First-principles data

1. Ag₂Co(SO₄)F₃ (space group P1, no. 1): hybrid DFT (HSE06) calculated E_g 2.0 eV
2. BaYNiO₄ (space group Cmcm, no. 63): r2SCAN+U density 6.31 g cm⁻³, energy relative to competing phases 36 meV atom⁻¹, N(E_F) 0.10 per eV per atom
3. Au₂RuO₆ (space group P4̄n2, no. 118): DFT (r2SCAN) formation enthalpy -0.4 eV/atom
4. Na₂La₂TiV₃O₁₂ (space group R32, no. 155), double counting: following, bands: r2scan, kelvin: 600: r2SCAN+DMFT at 600 K, paramagnetic paramagnetic DMFT band gap 0.0 eV, largest unscreened (instantaneous) local moment along one axis within DMFT 1.55 μ_B